Calculated properties

When the aqueous cleavage of the Si-O bond of SiH2(GeH3)-OH (a cluster model of SiGe) by HF2⁻ (3 further explicit waters, etchant at 1 mol/L, associative path) is calculated with ωB97M-V/SMD//B3LYP-D4 (remark: this method missed its lab check), the electronic energy of the reactant complex relative to the isolated reactants is -36.8 kJ mol⁻¹, the ΔE<sub>el</sub> (separated reactants → INT1 adduct) is -29.7 kJ mol⁻¹, the electronic energy of the second transition state (2 hydrogen transfers) with respect to the isolated reactants is -12.2 kJ mol⁻¹, the electronic energy of the second reaction intermediate (adduct) measured from the reactants at infinite separation is -48.4 kJ mol⁻¹ and the electronic energy of the post-reaction complex with respect to the separated reactants is -68.9 kJ mol⁻¹.

When In–N bond scission in InCl<sub>2</sub>(H<sub>2</sub>O)-NHIn(OH)<sub>2</sub>(H<sub>2</sub>O), a molecular model of InN, via acidic hydrolysis with H<sub>3</sub>O⁺ in water (3 additional explicit water molecules, 1 M etchant, hydrolysis) is calculated with ωB97M-V/SMD//B3LYP-D4 (remark: this method missed its lab check; includes the metal's uptake of water; the metal may hold too few waters; forms with a further bridge, which can be much lower, were left out), the electronic energy of the reactant complex relative to the isolated reactants is -138.4 kJ mol⁻¹, the electronic energy of the transition state relative to the separated reactants (In-N breaks and H transfer) is -70.2 kJ/mol and the electronic energy of the post-reaction complex with respect to the separated reactants is -152.4 kJ mol⁻¹.

We ran ωB97M-V/SMD//B3LYP-D4 on the aqueous cleavage of the Ge-O bond of Ge(OH)3-OSiH3 (a cluster model of SiGe's oxide) by OH⁻ (6 further explicit waters, etchant at 1 mol/L, associative path) (remark: this method missed its lab check) and found that its electronic energy of the reactant complex relative to the isolated reactants is -88.7 kJ mol⁻¹, its electronic energy of the first saddle point (Ge–O bond formation) measured from the separated reactants is -66.6 kJ mol⁻¹, its ΔE<sub>el</sub> (separated reactants → INT1 adduct) is -69.8 kJ mol⁻¹, its TS2 electronic energy (H transfer, vs. free reactants) is -69.7 kJ mol⁻¹, its electronic energy of the second reaction intermediate (adduct) measured from the reactants at infinite separation is -114.5 kJ mol⁻¹ and its E<sub>elec</sub>(TS3, Ge–O cleavage) − ΣE_elec(isolated reactants) is -75.9 kJ mol⁻¹.

When HCl-mediated Al–Sb bond scission in the AlSb model cluster Al(OH)<sub>2</sub>(H<sub>2</sub>O)-SbH<sub>2</sub> in water (3 more waters included explicitly, 1 mol dm⁻³ etchant with its components already associated, metal first takes up the new ligand) is calculated with ωB97M-V/SMD//B3LYP-D4 (remark: this method missed its lab check; includes the metal's uptake of water; the metal may hold too few waters), the electronic energy of the reactant complex relative to the isolated reactants is -102.0 kJ mol⁻¹, the electronic energy of the second saddle point (Al-Sb breaking) relative to the separated-reactant asymptote is -68.9 kJ mol⁻¹, the electronic energy of the second intermediate relative to the separated reactants (with the bond broken and a new group other than water on the metal) is -104.4 kJ/mol and the electronic energy of the third saddle point (H transfer) relative to the separated-reactant limit is -77.8 kJ mol⁻¹.

We ran ωB97M-V/SMD//B3LYP-D4 on the aqueous cleavage of the Hf-O bond of Hf(OH)3-OHf(OH)3 (a cluster model of HfO2) by F⁻ (6 further explicit waters, etchant at 1 mol/L, a path on which the metal first binds the new group) (remark: this method missed its lab check; includes the metal's uptake of water; the metal may hold too few waters; forms with a further bridge, which can be much lower, were left out) and found that its electronic energy of the reactant complex relative to the isolated reactants is -203.3 kJ mol⁻¹, its electronic energy of the first saddle point (Hf–F bond formation) measured from the separated reactants is -170.5 kJ mol⁻¹, its relative electronic energy of the intermediate with the bond uncleaved and a new ligand other than water at the metal center (separated reactants = 0) is -228.6 kJ mol⁻¹, its electronic energy of the second saddle point (Hf-O breaking) relative to the separated-reactant asymptote is -187.0 kJ mol⁻¹ and its electronic energy of the post-reaction complex with respect to the separated reactants is -206.4 kJ mol⁻¹.

When the Si-O bond-breaking step in wet etching of SiO<sub>2</sub> (modeled by the Si(OSiH<sub>3</sub>)(OH)<sub>2</sub>-OSiH<sub>3</sub> cluster) by liquid water (in water alone, 1 additional explicit solvent water, associative mechanism) is calculated with ωB97M-V/SMD//B3LYP-D4 (remark: this method missed its lab check), the electronic energy of the reactant complex relative to the isolated reactants is -36.4 kJ mol⁻¹, the ΔE<sub>el</sub>(separated reactants → TS1, Si–O formation + 2 H transfers) is 54.9 kJ mol⁻¹, the E<sub>elec</sub> rel. to isolated reactants (INT, adduct) is 23.3 kJ mol⁻¹, the electronic energy of the second saddle point (Si-O breaking) relative to the separated-reactant asymptote is 24.5 kJ mol⁻¹ and the electronic energy of the post-reaction complex with respect to the separated reactants is -22.6 kJ mol⁻¹.

When water-induced rupture of the Ge–Ge bond in the model germanium cluster Ge(OH)<sub>3</sub>-GeH<sub>3</sub> with the aid of H<sub>3</sub>PO<sub>4</sub> in aqueous medium (3 added explicit waters, c(etchant) = 1 mol/L, along the associative path) is calculated with ωB97M-V/SMD//B3LYP-D4 (remark: this method missed its lab check), the electronic energy of the reactant complex relative to the isolated reactants is -49.9 kJ mol⁻¹, the ΔE<sub>elec</sub> of TS1 (Ge–O formation, H transfer) vs. separated reactants is -25.1 kJ mol⁻¹, the ΔE<sub>el</sub> (separated reactants → INT1 adduct) is -27.9 kJ mol⁻¹, the E<sub>el</sub>(TS2) − E<sub>el</sub>(separated reactants) for Ge-O bond formation and H transfer is 38.0 kJ mol⁻¹, the electronic energy of the second reaction intermediate (adduct) measured from the reactants at infinite separation is 25.0 kJ mol⁻¹ and the E<sub>elec</sub>(TS3, Ge–O cleavage) − ΣE_elec(isolated reactants) is 43.8 kJ mol⁻¹.

When the aqueous cleavage of the Hf-O bond of HfF3-OSi(OH)3 (a cluster model of a silicate of Hf) by HF with H3O⁺ (3 further explicit waters, etchant at 1 mol/L, its parts already together, a path on which the metal first binds the new group) is calculated with ωB97M-V/SMD//B3LYP-D4 (remark: this method missed its lab check; includes the metal's uptake of water; the metal may hold too few waters; forms with a further bridge, which can be much lower, were left out), the electronic energy of the reactant complex relative to the isolated reactants is -139.5 kJ mol⁻¹, the ΔE<sub>elec</sub> of TS1 (Hf–F formation, H transfer) vs. separated reactants is -115.4 kJ mol⁻¹, the relative electronic energy of the intermediate with the bond uncleaved and a new ligand other than water at the metal center (separated reactants = 0) is -162.3 kJ mol⁻¹, the electronic energy of the second saddle point (Hf-O breaking) relative to the separated-reactant asymptote is -144.3 kJ mol⁻¹ and the electronic energy of the post-reaction complex with respect to the separated reactants is -164.8 kJ mol⁻¹.